First-principles data

r2SCAN with semicore states predicts that an O atom (bonded to 2 In and 2 Zn at 1.96 to 2.30 Å) in amorphous InGaZnO4 of low density (5.53 g/cm³) (defect-free, quenched sample 7) (remark: such values missed their lab check; a learned potential made the glass) has a quadrupole coupling C_Q of ¹⁷O of -2.17 MHz.